Calculated properties

## orthorhombic Ca2CuNi2V3O12 (space group Iba2)
r²SCAN+U results
rigidity modulus: 51 GPa
E: 132 GPa

## (104) tetragonal Rb3Zn4As4Br surface (space group P4/mmm)
r²SCAN results
workfunction: 4.02 eV